Computed values

a shorted capacitor of polar (Pca21) ZrO2 (001) between Mo(110) electrodes, 8 cation planes thick, bcc Mo strained to fit the film, abrupt single-domain model, polarization counted from cubic fluorite, with 1/2 H added for each outermost cation at its top interface, polarized away from the top interface, at the interface that the polarization points toward; r²SCAN+rVV10 (remark: not checked against measurements; the film reconstructed here); areal density of O(film)–Mo(electrode) contacts 11.3 per nm²; minimum O(film)–Mo(electrode) interatomic distance d_min 2.09 Å; average O(film)–Mo(electrode) bond length 2.16 Å; areal density of Zr(film)–Mo(electrode) contacts 27.5 per nm²; minimum Zr(film)–Mo(electrode) interatomic distance d_min 2.79 Å; average Zr(film)–Mo(electrode) bond length 3.24 Å
ferroelectric o-phase (Pca21) Hf0.5Zr0.5O2 (001) layer between two grounded Mo (110) contacts, 8 cation planes thick, ordered alloy, bcc Mo strained to fit the film, abrupt single-domain model, polarization counted from cubic fluorite, with Hf in place of all the outermost cations at its top interface, polarized toward the top interface, at the interface that the polarization points away from; r²SCAN+rVV10 (remark: not checked against measurements); areal density of O(film)–Mo(electrode) contacts 18.9 per nm²; minimum O(film)–Mo(electrode) interatomic distance d_min 2.07 Å; average O(film)–Mo(electrode) bond length 2.18 Å; areal density of Zr(film)–Mo(electrode) contacts 13.9 per nm²; minimum Zr(film)–Mo(electrode) interatomic distance d_min 2.94 Å; average Zr(film)–Mo(electrode) bond length 3.40 Å